First-principles data

Within HISS, a near-interfacial C DB (three back bonds to Si) with added Br in a stack of SiO2 on {0001}-oriented 4H-SiC (0.9 Å into the 4H-SiC from interface 2, the C face, (000-1), of 4H-SiC against SiO2) (remark: one site in one model; the site was built around H, so may be tight; a lower structure may be missing; its depth differs with its charge; not checked against measurements) is found to have a binding energy (positive if bound) relative to a free Br atom (charge +1 before and after) of 1.51 eV, a binding energy (positive if bound) relative to a free Br atom (charge 0 before and after) of 1.40 eV, a binding energy (positive if bound) relative to a free Br atom (Fermi level at the VBM of 4H-SiC) of 1.42 eV, a binding energy (positive if bound) relative to a free Br atom (Fermi level at mid-gap of 4H-SiC) of 1.40 eV and a binding energy (positive if bound) relative to a free Br atom (Fermi level at the CBM of 4H-SiC) of -0.01 eV.